formula; system; functional; remark; forward activation barrier from the adsorbed reactant [eV]; apparent activation energy relative to the gas-phase reactant [eV]
reaction Ru(dmbd)(CO)3* → Ru(CH3C(CH)C(CH2)CH3)(CO)3* + H* on Ru(10-11); dmbd: 2,3-dimethylbutadiene; r2SCAN+rVV10//rev-vdW-DF2; "the same calculation in rev-vdW-DF2 missed its lab check; it probably has a faster way to split"; 0.32; -4.85